Calculated properties

r2SCAN+rVV10 predicts that HgBr2 in P-3m1, trigonal has a calculated density of 6.80 g/cm^3, an energy relative to the most stable decomposition products of 19 meV/atom and an atomisation energy per atom of 1.76 eV per atom. Experiment gives HgBr2 (Cmc21) a density of 6.05 g/cm³ (298 K) and a cohesive energy of 1.57 eV per atom (heats of formation).

DFT (r2SCAN) predicts that UPuO4 in P4/mmm, tetragonal has a calculated density of 11.42 g/cm^3, an energy relative to the most stable decomposition products of 2 meV/atom, an atomisation energy per atom of 7.00 eV per atom and a DOS at EF of 0.52 per eV per atom.

DFT (r2SCAN) gives SrCm2O4 in Cmcm, orthorhombic a calculated density of 9.48 g/cm^3, an energy relative to the most stable decomposition products of 41 meV/atom and an atomisation energy per atom of 6.27 eV per atom.

DFT (r2SCAN) predicts that SrFeAsF in P4/nmm has a calculated density of 5.37 g/cm^3, an energy relative to the most stable decomposition products of -41 meV/atom and an atomisation energy per atom of 4.59 eV per atom.